Formula	Case	Theory	Remark	Result
low-density amorphous InGaZnO$_4$ (5.53 g/cm³)	In atom (neighbours O at 2.13, 2.16, 2.18, 2.20, 2.24 and 2.42 Å; nearest metal Zn at 3.27 Å; 3.95 Å from the defect) at an O vacancy holding one H (charge 0; as H on metal; the missing O was bonded to 2 In and 1 Ga; nearest metals Ga at 1.7 Å, In at 2.6 Å, Ga at 2.9 Å, Zn at 3.2 Å and Ga at 3.5 Å)	HSE06 on r2SCAN geometries	not checked against measurements; a learned potential made the glass; it may ionize in a larger cell; this method's Ga and In couplings were 30 to 70% too small in two measured radicals; the isotropic part lacks core polarization; this form is never the stable one in HSE06	isotropic hyperfine interaction with the indium-115 nucleus 157 MHz; smallest-magnitude principal value of the ¹¹⁵In hyperfine tensor 155 MHz; ¹¹⁵In A-tensor principal value (middle by absolute value) 155 MHz; largest-magnitude principal value of the ¹¹⁵In hyperfine tensor 162 MHz
alpha-quartz SiO$_2$	C$_{O}$-H$_{i}$ pair, lowest formation energy configuration for each q	HSE	not checked against measurements	lowest diagonal component of the elastic dipole tensor in its principal axes, for charge state +1 and a Fermi level at the valence band edge (positive if it swells the crystal) -1.2 eV; median eigenvalue of P$_{ij}$ for q = +1 and E$_F$ = E$_v$ (positive = lattice expansion) 0.6 eV; largest principal elastic dipole component, q = +1, Fermi level referenced to and set at the VBM (positive sign for lattice dilation) 3.3 eV